Calculated properties

With RPBE, we obtain for Zn transport along the coincidence interface of Cu(111) with Ru(0001) (domain matching at 13:12 surface unit cells, 16.1° twist, Ru carrying strains of -2.7% and -2.7%) (remark: the same calculation in r2SCAN missed its lab check; an idealized interface) a substitutional Zn energy relative to the most stable Zn site there of 0.00 eV, an energy of the Zn_Cu–V_Cu pair relative to the most stable Zn state there of 0.72 eV and a ΔE of the Zn interstitial or interstitialcy vs. the most stable Zn configuration there of 1.63 eV.

Calculations on Zn diffusion along the Cu(111)/N-terminated TiN(111) coincidence interface (4:3 coincidence cell, rotation angle 30°, TiN strained by -2.4% and -2.4%) with PBEsol (remark: the same calculation in r2SCAN missed its lab check; an idealized interface) yield a substitutional Zn energy relative to the most stable Zn site there of 0.00 eV and an energy of the Zn_Cu–V_Cu pair relative to the most stable Zn state there of 0.34 eV.